Formula & Space group & Theory & Remark & Net magnetic moment [μB per atom] \\
\hline
CuCdGeO4 & P21/c & HSE06 & the magnetic order is undecided & 0.00 \\
Li8OS3 & I4/mmm & r2SCAN & - & 0.00 \\
WTe3O12 & P-1 & r2SCANh & - & 0.00 \\
LaInN2 & Pbca & HSE06 & - & 0.00 \\
NaNbN2 & C2/c & r2SCAN & - & 0.00 \\
TeO3 & Fd-3m & HSE06 & - & 0.00 \\
Cs3Cu8Sb4 & C2/m & vdW-DF3-opt2 & - & 0.00 \\
Y16CdSi11 & P-4 & r2SCAN & the magnetic order is undecided & 0.06 \\
BaAu2O4 & I41/a & r2SCAN & - & 0.00 \\
VBO4 & I-4 & r2SCAN+U & - & 0.00 \\
Lu2Co(SO4)2(TeO3)2 & P-1 & r2SCAN+U & the magnetic order is undecided & 0.14 \\
AgPd3Hf4Ti8S24 & P-31m & r2SCAN & - & 0.00 \\
Zr15O29(TeO3) & P1 & r2SCAN & - & 0.00 \\
ThPo2 & P-3m1 & r2SCAN+U+rVV10 & - & 0.00 \\
Ag15B16BrO32 & P1 & r2SCANh & - & 0.00 \\
HfZrTa2N6 & Amm2 & r2SCAN & - & 0.00 \\
Na3LiMo6Se8 & P1 & r2SCAN & - & 0.00 \\
SrCu2GeSe4 & I-42m & r2SCANh & - & 0.00 \\
Ga5TiO9F & C2/m & rev-vdW-DF2 & - & 0.00 \\
Hg2TiTe4 & I-4 & r2SCAN+rVV10 & - & 0.00 \\
Ni3O4 & Cmmm & HSE06 & - & 0.00 \\
RbInO2 & P3121 & r2SCAN+rVV10 & - & 0.00 \\
TaInSi & P4/nmm & r2SCAN & - & 0.00 \\
Fe2TcIn & P4/nmm & r2SCAN & the magnetic order is undecided & 1.18 \\
NaMg2Mo2O8(OH)·H2O & Cm & HSE06 & - & 0.00 \\
KCr21S36 & P-3m1 & r2SCAN & the magnetic order is undecided & 0.95 \\
MgSc8In22TcS48 & R3 & r2SCAN & the magnetic order is undecided & 0.04 \\
ScNb2O6 & P21/c & r2SCAN & the magnetic order is undecided & 0.10 \\
Sc3AlO6 & R-3 & HSE06 & - & 0.00 \\
PbMg2O4 & Pnma & r2SCAN & - & 0.00 \\
grossite CaAl4O7 & - & r2SCAN & - & 0.00 \\
Mg2Cr3N5 & R-3m & r2SCAN & - & 0.00 \\